According to learned potential, on a structure that it relaxed and DFT didn't, the (001) facet of tetragonal Au2NbTa2 (I4/mmm) has a MLIP adsorption energy of H (MLIP-relaxed structure, no DFT relaxation) of -0.14 eV, a CH3 adsorption energy from a machine learning potential (structure relaxed with that potential, not DFT) of 0.85 eV and a MLIP-predicted ΔE_H* − ΔE_CH3* on a structure relaxed with the MLIP only of -0.99 eV. According to learned potential, on a structure that it relaxed and DFT didn't, the (012) facet of monoclinic Co3MnB4 (Pm) (slab: large) has a MLIP adsorption energy of H (MLIP-relaxed structure, no DFT relaxation) of -0.389 eV, a CO adsorption energy from a machine learning potential (structure relaxed with that potential, not DFT) of -1.35 eV and a MLIP-predicted ΔE_H* − ΔE_CO* on a structure relaxed with the MLIP only of 0.96 eV. According to learned potential, on a structure that it relaxed and DFT didn't, the (111) facet of monoclinic Ga3CuHf2 (Cm) (slab: large) has a MLIP adsorption energy of H (MLIP-relaxed structure, no DFT relaxation) of -0.55 eV, a MLIP adsorption energy of N (MLIP-relaxed structure, no DFT relaxation) of -1.48 eV and an E_ads(H) − E_ads(N) from an MLIP (MLIP-relaxed structure, no DFT relaxation) of 0.92 eV. According to learned potential, on a structure that it relaxed and DFT didn't, the (10-10) facet of hexagonal Nb3S4 (P63/m) has a MLIP adsorption energy of H (MLIP-relaxed structure, no DFT relaxation) of -1.03 eV. According to learned potential, on a structure that it relaxed and DFT didn't, the (0001) facet of rhombohedral Co10Ba3O17 (R-3m) (slab: large) has a MLIP adsorption energy of H (MLIP-relaxed structure, no DFT relaxation) of -1.49 eV, a CH3 adsorption energy from a machine learning potential (structure relaxed with that potential, not DFT) of -0.29 eV and a MLIP-predicted ΔE_H* − ΔE_CH3* on a structure relaxed with the MLIP only of -1.19 eV. According to learned potential, on a structure that it relaxed and DFT didn't, the (101) facet of tetragonal GaFe (P4/mmm) (slab: large) has a MLIP adsorption energy of H (MLIP-relaxed structure, no DFT relaxation) of -0.15 eV, a MLIP adsorption energy of Cl (MLIP-relaxed structure, no DFT relaxation) of -0.87 eV and an E_ads(H) − E_ads(Cl) from an MLIP (MLIP-relaxed structure, no DFT relaxation) of 0.72 eV. According to learned potential, on a structure that it relaxed and DFT didn't, the (0001) facet of hexagonal Sb2Te (slab: large) has a MLIP adsorption energy of H (MLIP-relaxed structure, no DFT relaxation) of 0.89 eV. At the learned potential, on a structure that it relaxed and DFT didn't level, the (105) facet of tetragonal Be4Pd5Ta (P4/mmm) (slab: large) shows a MLIP adsorption energy of H (MLIP-relaxed structure, no DFT relaxation) of -0.82 eV, a CO adsorption energy from a machine learning potential (structure relaxed with that potential, not DFT) of -1.82 eV and a MLIP-predicted ΔE_H* − ΔE_CO* on a structure relaxed with the MLIP only of 1.00 eV. At the learned potential, on a structure that it relaxed and DFT didn't level, the (101) facet of tetragonal Al3Fe4Si (I4/mmm) (slab: large) shows a MLIP adsorption energy of H (MLIP-relaxed structure, no DFT relaxation) of -0.44 eV, a MLIP adsorption energy of Cl (MLIP-relaxed structure, no DFT relaxation) of -1.41 eV and an E_ads(H) − E_ads(Cl) from an MLIP (MLIP-relaxed structure, no DFT relaxation) of 0.97 eV. According to learned potential, on a structure that it relaxed and DFT didn't, the (001) facet of tetragonal ZnMnGe (P4/nmm) (slab: large) has a MLIP adsorption energy of H (MLIP-relaxed structure, no DFT relaxation) of -0.07 eV, a MLIP adsorption energy of N (MLIP-relaxed structure, no DFT relaxation) of 1.12 eV and an E_ads(H) − E_ads(N) from an MLIP (MLIP-relaxed structure, no DFT relaxation) of -1.181 eV. According to learned potential, on a structure that it relaxed and DFT didn't, the (210) facet of TiNiSi-type NiMnSi (slab: large) has a MLIP adsorption energy of H (MLIP-relaxed structure, no DFT relaxation) of -0.65 eV, a MLIP adsorption energy of S (MLIP-relaxed structure, no DFT relaxation) of -1.66 eV and an E_ads(H) − E_ads(S) from an MLIP (MLIP-relaxed structure, no DFT relaxation) of 1.02 eV. At the learned potential, on a structure that it relaxed and DFT didn't level, the (110) facet of orthorhombic IrBaO2 (Cmcm) (slab: large) shows a MLIP adsorption energy of H (MLIP-relaxed structure, no DFT relaxation) of -0.009 eV, a CO adsorption energy from a machine learning potential (structure relaxed with that potential, not DFT) of -1.41 eV and a MLIP-predicted ΔE_H* − ΔE_CO* on a structure relaxed with the MLIP only of 1.40 eV. According to learned potential, on a structure that it relaxed and DFT didn't, the (310) facet of monoclinic Zr6P2N (C2/m) (slab: large) has a MLIP adsorption energy of H (MLIP-relaxed structure, no DFT relaxation) of -1.39 eV, an OH adsorption energy from a machine learning potential (structure relaxed with that potential, not DFT) of -2.522 eV and a MLIP-predicted ΔE_H* − ΔE_OH* on a structure relaxed with the MLIP only of 1.13 eV. At the learned potential, on a structure that it relaxed and DFT didn't level, the (001) surface of CeMnRuGe2 (I-4m2) shows a MLIP adsorption energy of H (MLIP-relaxed structure, no DFT relaxation) of -0.28 eV. According to learned potential, on a structure that it relaxed and DFT didn't, the (20-1) facet of monoclinic Fe6BP (C2) (slab: large) has a MLIP adsorption energy of H (MLIP-relaxed structure, no DFT relaxation) of -0.43 eV, a MLIP adsorption energy of O (MLIP-relaxed structure, no DFT relaxation) of -0.47 eV and an E_ads(H) − E_ads(O) from an MLIP (MLIP-relaxed structure, no DFT relaxation) of 0.04 eV. According to learned potential, on a structure that it relaxed and DFT didn't, the (30-1) surface of HfTa3N6 (P21/m) (slab: large) has a MLIP adsorption energy of H (MLIP-relaxed structure, no DFT relaxation) of -0.736 eV. According to learned potential, on a structure that it relaxed and DFT didn't, the (0001) facet of 1T-TiTe2 (slab: large) has a MLIP adsorption energy of H (MLIP-relaxed structure, no DFT relaxation) of 0.84 eV. According to learned potential, on a structure that it relaxed and DFT didn't, the (11-20) surface of Ba12SrAu7 (R-3) has a MLIP adsorption energy of H (MLIP-relaxed structure, no DFT relaxation) of -0.459 eV, a CO adsorption energy from a machine learning potential (structure relaxed with that potential, not DFT) of -0.93 eV and a MLIP-predicted ΔE_H* − ΔE_CO* on a structure relaxed with the MLIP only of 0.47 eV. At the learned potential, on a structure that it relaxed and DFT didn't level, the (010) surface of Ni3(AsO4)2 (Cmce) shows a MLIP adsorption energy of H (MLIP-relaxed structure, no DFT relaxation) of -2.02 eV. According to learned potential, on a structure that it relaxed and DFT didn't, the (112) facet of orthorhombic Re2TbSiC (Cmcm) (slab: large) has a MLIP adsorption energy of H (MLIP-relaxed structure, no DFT relaxation) of -1.01 eV. At the learned potential, on a structure that it relaxed and DFT didn't level, the (001) facet of monoclinic Ru3Ba2O10 (C2/m) (slab: large) shows a MLIP adsorption energy of H (MLIP-relaxed structure, no DFT relaxation) of -1.73 eV, a CH3 adsorption energy from a machine learning potential (structure relaxed with that potential, not DFT) of 0.35 eV and a MLIP-predicted ΔE_H* − ΔE_CH3* on a structure relaxed with the MLIP only of -2.08 eV.